Calculated properties

With r2SCAN+rVV10, we obtain for CdInBr3 (space group Pnma) a maximum phonon wavenumber of 173 cm⁻¹, a maximum longitudinal phonon frequency at the Gamma point of 173 cm⁻¹, an average phonon wavenumber of 85 cm⁻¹, a Debye temperature from the mean phonon frequency of 162 K, a widest phononic band gap of 0 cm⁻¹ and a vibrational energy at 0 K of 15.7 meV/atom.

With r²SCAN, we obtain for Al$_8$C$_3$N$_4$ (space group #166) a maximum phonon wavenumber of 899 cm⁻¹, an average phonon wavenumber of 492 cm⁻¹, a Debye temperature from the mean phonon frequency of 944 K, a widest phononic band gap of 0 cm⁻¹, a vibrational energy at 0 K of 91.5 meV/atom and a specific isochoric heat capacity c$_v$ at T = 298 K of 0.776 J/(g K).

With r2SCAN+rVV10, we obtain for OsY$_4$Br$_4$ (space group #15) a maximum phonon wavenumber of 231 cm⁻¹, an average phonon wavenumber of 127 cm⁻¹, a Debye temperature from the mean phonon frequency of 244 K, a widest phononic band gap of 0 cm⁻¹, a vibrational energy at 0 K of 23.6 meV/atom and a specific isochoric heat capacity c$_v$ at T = 298 K of 0.250 J/(g K).

With r²SCAN, we obtain for V$_3$LaO$_9$ (space group #20) a maximum phonon wavenumber of 1044 cm⁻¹, a maximum longitudinal phonon frequency at the Gamma point of 1039 cm⁻¹, an average phonon wavenumber of 390 cm⁻¹, a Debye temperature from the mean phonon frequency of 748 K, a widest phononic band gap of 102 cm⁻¹ and a vibrational energy at 0 K of 72.6 meV/atom.

With r²SCAN, we obtain for Ru$_7$Mo (space group #187) a maximum phonon wavenumber of 264 cm⁻¹, an average phonon wavenumber of 193 cm⁻¹, a Debye temperature from the mean phonon frequency of 371 K, a widest phononic band gap of 0 cm⁻¹, a vibrational energy at 0 K of 36.0 meV/atom and a specific isochoric heat capacity c$_v$ at T = 298 K of 0.231 J/(g K).

Calculations on potassium platinocyanide (K$_2$Pt(CN)$_4$) (space group #56) with r²SCAN yield a maximum phonon wavenumber of 2221 cm⁻¹, an average phonon wavenumber of 484 cm⁻¹, a Debye temperature from the mean phonon frequency of 928 K, a widest phononic band gap of 1634 cm⁻¹, a vibrational energy at 0 K of 89.9 meV/atom and a specific isochoric heat capacity c$_v$ at T = 298 K of 0.547 J/(g K).

Calculations on AuCoF$_6$ (space group #2) with r2SCAN+U+rVV10 yield a maximum phonon wavenumber of 730 cm⁻¹, a maximum longitudinal phonon frequency at the Gamma point of 730 cm⁻¹, an average phonon wavenumber of 290 cm⁻¹, a Debye temperature from the mean phonon frequency of 556 K, a widest phononic band gap of 138 cm⁻¹ and a vibrational energy at 0 K of 53.9 meV/atom.

Calculations on YNaCs$_2$Sb$_2$ (space group #72) with r2SCAN+rVV10 yield a maximum phonon wavenumber of 206 cm⁻¹, an average phonon wavenumber of 93 cm⁻¹, a Debye temperature from the mean phonon frequency of 178 K, a widest phononic band gap of 18 cm⁻¹, a vibrational energy at 0 K of 17.3 meV/atom and a specific isochoric heat capacity c$_v$ at T = 298 K of 0.236 J/(g K).

With r2SCAN+rVV10, we obtain for In$_3$AsP$_2$ (space group #9) a maximum phonon wavenumber of 340 cm⁻¹, a maximum longitudinal phonon frequency at the Gamma point of 340 cm⁻¹, an average phonon wavenumber of 187 cm⁻¹, a Debye temperature from the mean phonon frequency of 359 K, a widest phononic band gap of 71 cm⁻¹ and a vibrational energy at 0 K of 34.8 meV/atom.

With r²SCAN, we obtain for InPt$_2$Zr$_2$Sb (space group #122) a maximum phonon wavenumber of 223 cm⁻¹, an average phonon wavenumber of 147 cm⁻¹, a Debye temperature from the mean phonon frequency of 282 K, a widest phononic band gap of 13 cm⁻¹, a vibrational energy at 0 K of 27.4 meV/atom and a specific isochoric heat capacity c$_v$ at T = 298 K of 0.177 J/(g K).

Calculations on Ni$_7$CoSi$_8$ (space group #2) with r²SCAN yield a maximum phonon wavenumber of 423 cm⁻¹, an average phonon wavenumber of 267 cm⁻¹, a Debye temperature from the mean phonon frequency of 513 K, a widest phononic band gap of 0 cm⁻¹, a vibrational energy at 0 K of 49.7 meV/atom and a specific isochoric heat capacity c$_v$ at T = 298 K of 0.495 J/(g K).

With r²SCAN, we obtain for monoclinic tungstic oxide (space group #14) a maximum phonon wavenumber of 1075 cm⁻¹, an average phonon wavenumber of 404 cm⁻¹, a Debye temperature from the mean phonon frequency of 774 K, a widest phononic band gap of 88 cm⁻¹, a vibrational energy at 0 K of 75.1 meV/atom and a specific isochoric heat capacity c$_v$ at T = 298 K of 0.313 J/(g K). In experiments on WO3 (phase not stated), the Debye temperature is 380 K (1 to 55 K, calorimetric, heat capacity).

With r2SCAN+rVV10, we obtain for SrNi(CN)$_4$·5H$_2$O (space group #12) a maximum phonon wavenumber of 3783 cm⁻¹, an average phonon wavenumber of 947 cm⁻¹, a Debye temperature from the mean phonon frequency of 1816 K, a widest phononic band gap of 1156 cm⁻¹, a vibrational energy at 0 K of 176.1 meV/atom and a specific isochoric heat capacity c$_v$ at T = 298 K of 1.08 J/(g K).

With r²SCAN, we obtain for SmKHP$_3$O$_{10}$ (space group #2) a maximum phonon wavenumber of 2866 cm⁻¹, a maximum longitudinal phonon frequency at the Gamma point of 2866 cm⁻¹, an average phonon wavenumber of 557 cm⁻¹, a Debye temperature from the mean phonon frequency of 1068 K, a widest phononic band gap of 1493 cm⁻¹ and a vibrational energy at 0 K of 103.5 meV/atom.

With r2SCAN+U, we obtain for NiAc$_2$O$_4$ (space group #139) a maximum phonon wavenumber of 683 cm⁻¹, a maximum longitudinal phonon frequency at the Gamma point of 649 cm⁻¹, an average phonon wavenumber of 256 cm⁻¹, a Debye temperature from the mean phonon frequency of 490 K, a widest phononic band gap of 0 cm⁻¹ and a vibrational energy at 0 K of 47.5 meV/atom.

Calculations on Y2NiTiO6 (space group P21/c) with r2SCAN+U yield a maximum phonon wavenumber of 701 cm⁻¹, an average phonon wavenumber of 346 cm⁻¹, a Debye temperature from the mean phonon frequency of 664 K, a widest phononic band gap of 37 cm⁻¹, a vibrational energy at 0 K of 64.4 meV/atom and a specific isochoric heat capacity c$_v$ at T = 298 K of 0.511 J/(g K).